First-principles data

amorphous Ga-Zn oxide (Ga:Zn = 1:2), Zn atom (bonded to 3 O and 1 H; to 4 O without the defect; 1.90 Å from the defect) at an O vacancy holding one H (charge +1; as H on metal; the missing O was bonded to 1 Ga and 2 Zn; nearest metals Ga at 1.7 Å, Zn at 2.0 Å, Zn at 2.1 Å, Ga at 3.0 Å and Zn at 3.4 Å)
functional: HSE06 on r2SCAN geometries
remark: such values missed their lab check; a learned potential made the glass
zinc-67 quadrupolar coupling C_Q: -39.5 MHz

amorphous Ga-Zn oxide (Ga:Zn = 1:5), Zn atom (bonded to 4 O at 1.90 to 2.00 Å), defect-free, quenched sample 3
functional: r2SCAN with semicore states
remark: such values missed their lab check; a learned potential made the glass
zinc-67 quadrupolar coupling C_Q: -18.3 MHz

amorphous gallium-zinc oxide (1:1 Ga:Zn), Zn atom (neighbours O at 1.94, 1.97 and 2.03 Å; H at 1.72 Å; nearest metal Ga at 2.76 Å; 1.72 Å from the defect) at an O vacancy holding one H (charge +1; as H on metal; the missing O was bonded to 1 Ga and 3 Zn; nearest metals Zn at 1.9 Å, Zn at 1.9 Å, Ga at 2.0 Å, Zn at 2.4 Å and Zn at 3.7 Å)
functional: LAK on r2SCAN geometries
remark: such values missed their lab check; a learned potential made the glass
zinc-67 quadrupolar coupling C_Q: 25.6 MHz
electric field gradient asymmetry parameter: 0.49

amorphous In-Ga-Zn oxide (In:Ga:Zn = 1:4:1), Zn atom (bonded to 5 O; 3.00 Å from the defect) at interstitial H (charge +1; as a hydroxyl; nearest metals Ga at 2.4 Å, Ga at 2.4 Å, Ga at 2.8 Å, Zn at 3.0 Å and Ga at 3.1 Å)
functional: HSE06 on r2SCAN geometries
remark: such values missed their lab check; a learned potential made the glass; the sign means little, as η is near 1
zinc-67 quadrupolar coupling C_Q: -29.4 MHz

a-InGaZnO (In:Ga:Zn = 1:1:2), Zn atom (bonded to 4 O; 3.79 Å from the defect) at an O vacancy (charge +2; the missing O was bonded to 1 In and 2 Ga; nearest metals Ga at 1.8 Å, In at 2.4 Å, Ga at 2.7 Å, Ga at 3.2 Å and In at 3.6 Å)
functional: HSE06 on r2SCAN geometries
remark: such values missed their lab check; a learned potential made the glass
zinc-67 quadrupolar coupling C_Q: 40.4 MHz

amorphous In-Zn oxide (In:Zn = 1:3), Zn atom (bonded to 4 O; 2.89 Å from the defect) at interstitial H (charge -1; as H on metal; nearest metals Zn at 1.7 Å, In at 1.9 Å, Zn at 2.2 Å, In at 2.5 Å and Zn at 2.9 Å)
functional: LAK on r2SCAN geometries
remark: such values missed their lab check; a learned potential made the glass; usually not the lowest form at this charge; the sign means little, as η is near 1
zinc-67 quadrupolar coupling C_Q: -15.8 MHz

a-InGaZnO (In:Ga:Zn = 1:3:6), Zn atom (bonded to 4 O; 3.48 Å from the defect) at interstitial H (charge -1; as a hydroxyl; nearest metals Zn at 2.4 Å, Ga at 2.4 Å, Ga at 2.6 Å, Ga at 2.8 Å and Zn at 3.1 Å)
functional: HSE06 on r2SCAN geometries
remark: such values missed their lab check; a learned potential made the glass; metals trap two of the electrons, and in HSE06 such forms are almost never as stable as charge +1
zinc-67 quadrupolar coupling C_Q: -20.2 MHz

amorphous In-Ga-Zn oxide (In:Ga:Zn = 5:1:6), Zn atom (bonded to 4 O; to 5 O without the defect; 2.53 Å from the defect) at an O vacancy (charge +2; the missing O was bonded to 4 Zn; nearest metals Zn at 2.5 Å, Zn at 2.6 Å, Zn at 2.6 Å, Zn at 2.9 Å and Zn at 3.0 Å)
functional: HSE06 on r2SCAN geometries
remark: such values missed their lab check; a learned potential made the glass
zinc-67 quadrupolar coupling C_Q: 43.9 MHz

amorphous In-Ga-Zn oxide (In:Ga:Zn = 1:3:2), Zn atom (bonded to 4 O; 2.77 Å from the defect) at interstitial H (charge -1; as a hydroxyl; nearest metals Ga at 2.4 Å, Ga at 2.7 Å, Ga at 2.7 Å, In at 2.7 Å and In at 2.8 Å)
functional: LAK on r2SCAN geometries
remark: such values missed their lab check; a learned potential made the glass; metals trap two of the electrons, and in HSE06 such forms are almost never as stable as charge +1
zinc-67 quadrupolar coupling C_Q: 17.2 MHz

amorphous indium-zinc oxide (1:5 In:Zn), Zn atom (bonded to 4 O at 1.89 to 2.09 Å), pristine, quenched model 5
functional: LAK on r2SCAN geometries
remark: such values missed their lab check; a learned potential made the glass
zinc-67 quadrupolar coupling C_Q: -21.9 MHz

amorphous In-Ga-Zn oxide (In:Ga:Zn = 2:1:3), Zn atom (bonded to 4 O; 2.91 Å from the defect) at interstitial H (charge -1; as a hydroxyl; nearest metals Zn at 2.3 Å, Zn at 2.4 Å, Ga at 2.7 Å, Zn at 2.9 Å and Ga at 3.0 Å)
functional: HSE06 on r2SCAN geometries
remark: such values missed their lab check; a learned potential made the glass; it may ionize in a larger cell; metals trap two of the electrons, and in HSE06 such forms are almost never as stable as charge +1; the sign means little, as η is near 1
zinc-67 quadrupolar coupling C_Q: -16.7 MHz

amorphous gallium-zinc oxide (2:1 Ga:Zn), Zn atom (bonded to 4 O; 3.25 Å from the defect) at interstitial H (charge -1; as a hydroxyl; nearest metals Zn at 2.4 Å, Ga at 2.4 Å, Ga at 2.4 Å, Zn at 2.5 Å and Ga at 2.6 Å)
functional: LAK on r2SCAN geometries
remark: such values missed their lab check; a learned potential made the glass; metals trap two of the electrons; includes a lasting rearrangement of the glass
zinc-67 quadrupolar coupling C_Q: -27.1 MHz

InGaZnO₄ in a low-density amorphous state at 5.24 g/cm³, Zn atom (neighbours O at 1.88, 1.89 and 1.93 Å; nearest metal Ga at 3.07 Å; 2.64 Å from the defect) at an O vacancy (charge +2; the missing O was bonded to 1 In, 1 Ga and 1 Zn; nearest metals Ga at 2.4 Å, In at 2.5 Å, Zn at 2.6 Å, Ga at 2.8 Å and Zn at 3.3 Å)
functional: LAK on r2SCAN geometries
remark: such values missed their lab check; a learned potential made the glass
zinc-67 quadrupolar coupling C_Q: 56.8 MHz
electric field gradient asymmetry parameter: 0.13

amorphous In-Zn oxide (In:Zn = 1:2), Zn atom (neighbours O at 1.94, 2.02, 2.05 and 2.23 Å; H at 1.66 Å; nearest metal In at 2.90 Å; 1.66 Å from the defect) at an O vacancy holding two H (charge 0; as two H on metals; the missing O was bonded to 2 In and 1 Zn; nearest metals Zn at 1.8 Å, In at 1.9 Å, In at 2.4 Å, In at 3.1 Å and Zn at 3.6 Å)
functional: DFT-r2SCAN
remark: such values missed their lab check; a learned potential made the glass
zinc-67 quadrupolar coupling C_Q: -8.2 MHz
electric field gradient asymmetry parameter: 0.81

a-InGaZnO (In:Ga:Zn = 2:1:2), Zn atom (bonded to 4 O; 3.29 Å from the defect) at two interstitial H from a split H2 (charge 0; as one H on metal and a hydroxyl; the metals nearest to either H are Zn at 1.6 Å, In at 2.7 Å, In at 2.8 Å, Zn at 2.8 Å and In at 3.1 Å)
functional: DFT-r2SCAN
remark: such values missed their lab check; a learned potential made the glass
zinc-67 quadrupolar coupling C_Q: -18.9 MHz
electric field gradient asymmetry parameter: 0.47

amorphous In-Zn oxide (In:Zn = 2:1), Zn atom (bonded to 5 O at 1.90 to 2.21 Å), defect-free, quenched sample 6
functional: r2SCAN with semicore states
remark: such values missed their lab check; a learned potential made the glass
zinc-67 quadrupolar coupling C_Q: 12.9 MHz

a-InGaZnO (In:Ga:Zn = 1:1:4), Zn atom (bonded to 4 O; to 5 O without the defect; 2.18 Å from the defect) at an O vacancy (charge 0; the missing O was bonded to 2 In and 2 Zn; nearest metals In at 1.5 Å, Zn at 1.8 Å, Zn at 2.2 Å, Ga at 3.0 Å and In at 3.1 Å)
functional: DFT-r2SCAN
remark: such values missed their lab check; a learned potential made the glass
zinc-67 quadrupolar coupling C_Q: -7.1 MHz
electric field gradient asymmetry parameter: 0.67

amorphous indium-zinc oxide (5:1 In:Zn), Zn atom (bonded to 4 O; 2.30 Å from the defect) at interstitial H (charge +1; as a hydroxyl; nearest metals Zn at 2.3 Å, In at 2.4 Å, In at 2.4 Å, In at 2.6 Å and In at 3.7 Å)
functional: DFT-r2SCAN
remark: such values missed their lab check; a learned potential made the glass
zinc-67 quadrupolar coupling C_Q: 26.2 MHz
electric field gradient asymmetry parameter: 0.50

amorphous Ga-Zn oxide (Ga:Zn = 5:1), Zn atom (bonded to 4 O; 3.41 Å from the defect) at an O vacancy (charge 0; the missing O was bonded to 2 Ga and 1 Zn; nearest metals Ga at 1.4 Å, Ga at 1.6 Å, Zn at 2.3 Å, Ga at 2.8 Å and Ga at 3.2 Å)
functional: LAK on r2SCAN geometries
remark: such values missed their lab check; a learned potential made the glass
zinc-67 quadrupolar coupling C_Q: 45.7 MHz